First-principles data

- Ti3GaC (space group Pm-3m, cubic): MS-B86bl D(E) averaged from about 0.2 eV below to about 0.2 eV above EF 0.598 states/eV per atom
- ZrSnTe10 (space group Amm2, orthorhombic), under 8 GPa pressure: rev-vdW-DF2 (remark: doubtful: it relaxed to a cell whose proportions differ from the given one's by over 8%) atomic volume 28 Å³ per atom
- SrRu2O6 (space group P-31m, trigonal), (11-20) biaxial strain, ε = +0.75%: PET-OMAD-S+D3(BJ) (machine-learned potential) strain energy per atom 0.462 meV atom⁻¹, mean in-plane normal stress in the tension-positive convention 0.796 GPa
- GaS (gallium monosulfide) (space group P-3m1, trigonal): rev-vdW-DF2 incompressibility 33 GPa; vs experiment: GaS (P63/mmc): bulk modulus = 37 GPa
- ordered Ba0.5Sr0.5Co2C2 (space group I422, tetragonal): r2SCAN meta-GGA ρ_calc 5.074 g/cm^3, average nearest-neighbor distance 2.069 Å, lattice parameter a 6.101 Å, c lattice constant 8.946 Å, average distance from the Ba site to its 16 nearest neighbors 3.235 Å
- Ir4Pt6Ni2CuAu3 (space group P1, triclinic), keeping the Co4Pt6Ni2CuAu3 lattice: PBEsol+DMFT theoretical energy band gap 0.0 eV
- Mg2SnGeO4 (space group Cm): r2SCAN meta-GGA electron band mass 2.06 m_0
- AgFeI4 (space group C2, monoclinic): optB88-vdW maximum local spin moment 3.555 Bohr magnetons
- ordered Ba1.5Ca0.5Ti2O5 (space group I4/mmm, tetragonal), keeping the Ba3EuTi4O10 lattice: DFT (PBEsol) average nearest-neighbor distance 2.129 Å, average distance from the Ca site to its 12 nearest neighbors 2.801 Å
- CdTiBr6 (space group R-3, rhombohedral): DFT (PBEsol) strong-absorption onset (α = 10 μm⁻¹) 1.498 eV, spectral reflectance at 589 nm 31.92 %, n at 589 nm 2.321, Im(ñ) at 589 nm 1.615, n at 193 nm 2.001, Im(ñ) at 193 nm 0.452
- Nb2MoRu4Ag (space group P4/mmm, tetragonal), (001) biaxial strain, ε = -3%: rMS-RPBEl (remark: doubtful) strain energy per atom 5.794 meV atom⁻¹
- Hf2Ni12Si7 (space group P-3, trigonal): MACE-MPA-0 (machine-learned potential) (remark: without LO-TO splitting) highest Γ-point phonon frequency 368 1/cm